First-principles data

Calculations on a Cr_Si center in Ni₃Si (space group Pm3̄m) (on 1 of 8 sublattice sites) with r2SCAN yield a density of states within about 0.4 eV of the Fermi level of 0.705 states/eV per atom, a spin polarisation near the Fermi level of 4.58 %, a net spin moment of the cell of 3.679 μB and a largest spin moment on one atom of 2.524 μB.
Calculations on PtLaCaSi (space group Pm) with AM05 (remark: doubtful: it includes the strain energy of another functional's geometry) yield a formation energy of -0.8 eV per atom.
With HISS, we obtain for BiCuBa (space group I4₁md) (remark: doubtful) a calculated smallest direct gap of 0.526 eV.
Calculations on the (110) surface of RhNi4 (space group I4/mmm) (3.6 Å film) with r2SCAN yield a work function of 4.9 eV.
Calculations on CrKS₂(101̄0) (space group P3̄m1) (slab thickness = 9.3 Å) with HSE06 yield an electron affinity of 3.2 eV.
With HSE06, we obtain for Hf substituting for La (next to 3 Pt) in La8IrPt5 (space group I-4) (6.25% Hf) a density of states within about 0.4 eV of the Fermi level of 0.626 states/eV per atom.
With PET-MAD-S 1.6 (machine-learned potential), we obtain for ullmannite-type IrSbSe (space group P213) a formation energy of -0.5 eV per atom.
With MEAM (force field), we obtain for Co₃Fe₃Ni (space group Fmm2) a volume of 11 Å³ per atom.
Calculations on a neutral La vacancy in Mg5LaAg4 (space group P4/mmm) (40-atom cell, from the pure elements) with r²SCAN+D3(BJ)+SOC (remark: doubtful: it includes the strain energy of another functional's geometry) yield a formation energy of 1.4 eV.
With r2SCAN, we obtain for Ta₄Ca₃NaN₈ (space group R3̄m) a volume of 12 Å³ per atom.
With r2SCAN, we obtain for a neutral V_Hf center in Cr₂Hf (space group Fd3̄m) (24-atom simulation cell, Hf-rich chemical potentials) a formation energy of 5.8 eV.
Calculations on MgCd7Se4Te4 (space group Cm) (middle pair) with HSE06 (remark: doubtful: the cells may differ in a second way, such as a distortion that only some of them made, so their differences needn't come from the stated change) yield an interaction energy of the pair (negative for attraction) of 0.099 eV.
With LDA, we obtain for a neutral Mg-on-Zn antisite (site 2 of 4) in Mg3ScZn8 (space group P3m1) (36-atom cell) a density of states within about 0.4 eV of the Fermi level of 0.372 states/eV per atom.
Calculations on a neutral Cdᵢ center in Hg₂CdS₂Se (space group C2) (24-atom cell, chemical potentials of the pure elements) with r²SCAN+rVV10 (remark: doubtful: it includes the strain energy of another functional's geometry) yield a formation energy of 1.3 eV.
With MACE-MPA-0 (machine-learned potential), we obtain for GaZnCuIr(100) (space group I4̄m2) (slab thickness = 7.6 Å) a surface energy of 1.3 J/m².
With r²SCAN+D3(BJ), we obtain for a neutral V_Sc center in Ga₅RuSc (space group P4/mmm) (28-atom cell, chemical potentials of the pure elements) a formation energy of 3.0 eV.
With HSE06, we obtain for Sc₂GeSe(101̄0) (space group R3̄m) (slab thickness = 4.4 Å) a calculated band gap of 0.0 eV.
Calculations on CuAg3Cd2I8 (space group C2) with r2SCAN yield an energy of mixing from Ag2CdI4 and Cu2CdI4 in the I-42m structure of 1.375 meV/atom.
Calculations on a Hg_Ga center (site 2 of 3) in Ga₄Zn₃Ca₂Si (space group C222) (on 1 of 12 sublattice sites) with r2SCAN yield a density of states within about 0.4 eV of the Fermi level of 0.247 states/eV per atom.
With r2SCAN, we obtain for low-temperature orthorhombic NaCN(001) (space group Pmmn) (slab thickness = 19.4 Å) an electron affinity of 2.6 eV.
With HISS, we obtain for the (001) surface of ZnWO4 (space group P21/c) (7.7 Å film) a calculated smallest direct gap of 4.377 eV.
Calculations on HgZn₂MgTe₄ (space group I4̄) with HSE06 yield a mean electron effective mass of 0.11 electron masses.
Calculations on Ni₅Fe₂(100) (space group C2/m) (slab thickness = 10.0 Å) with PBEsol yield a density of states within about 0.2 eV of the Fermi level of 1.129 states/eV per atom, a spin polarisation near the Fermi level of -67.92 % and a largest spin moment on one atom of 2.736 μB.
With r2SCAN, we obtain for a neutral V_C center (site 1 of 4) in Ti₅NbC₆ (space group P2/m) (24-atom cell, chemical potentials of the pure elements) a formation energy of 1.3 eV.